formula & symmetry & case & method & result \\
\hline
(100) Ga$_{3}$Co$_{4}$Ta surface & #139 & 8.2 Å film & r2SCAN & work function 4.65 eV \\
rhombohedral dysprosium oxyfluoride & - & - & HSE06 & maximum local spin moment 4.931 μB \\
ZrNbAlC & P-6m2 & - & PBEsol & second-order elastic constant C$_{33}$ 263.1 GPa; second-order elastic constant C$_{44}$ 117.0 GPa; Hill-averaged Poisson ratio 0.233; longitudinal acoustic velocity (polycrystalline average) 7.066 km/s; speed of sound (shear waves, polycrystal) 4.171 km/s; θ$_{D}$ from elastic constants 551.9 K \\
In$_{6}$Mg$_{5}$Sr & #65 & - & r2SCAN & lattice constant a 4.713 Å; lattice parameter b 14.11 Å; lattice parameter c 8.803 Å; density ρ 5.093 g/cc; mean nearest-neighbour (NN) spacing 3.106 Å; shortest interatomic contact 3.063 Å \\
K2SBr6 & Fm-3m & - & PBEsol & polycrystalline shear modulus in the Voigt-Reuss-Hill approximation 7.73 GPa; Hill Young's modulus E$_{H}$ 19.96 GPa; second-order elastic constant C$_{11}$ 22.90 GPa; second-order elastic constant C$_{12}$ 12.53 GPa; second-order elastic constant C$_{44}$ 10.09 GPa; highest Γ-point phonon frequency of the simulation cell 312.9 cm⁻¹ \\
Mg2C & Fm-3m & - & PBEsol & calculated minimum direct energy gap 1.480 eV \\
Ga$_{4}$Ag$_{2}$Sc$_{3}$ & #12 & - & BEEF-vdW & D(E) averaged from about 0.2 eV below to about 0.2 eV above E$_{F}$ 0.602 states/eV per atom \\
Pb8Te & I4/mmm & (001) surface, 10.0 Å film & LDA & D(E) averaged from about 0.2 eV below to about 0.2 eV above E$_{F}$ 0.490 states/eV per atom \\
Al$_{2}$Mg$_{2}$S$_{2}$Se$_{3}$ & #164 & - & r2SCAN+D3(BJ) & volume 21.8 Å^3/atom \\
Al$_{4}$Au$_{3}$Sr$_{2}$Sb & #115 & In replacing Au (4-fold site), 1 in 12 & PBEsol & D(E) averaged from about 0.4 eV below to about 0.4 eV above E$_{F}$ 0.402 states/eV per atom \\
Zn$_{2}$MgSrGe$_{2}$ & #164 & - & HSE06 & D(E) averaged from about 0.4 eV below to about 0.4 eV above E$_{F}$ 0.138 states/eV per atom \\
BaHBr$_{2}$ & #6 & - & PBEsol & E$_{form}$ -1.77 eV/atom \\